DFT (r2SCAN) run on Al3GaAs3Sb [Pm] finished: mixing enthalpy with respect to Pmm2 Al4As3Sb and Pmm2 Ga4As3Sb = 2.480 meV per atom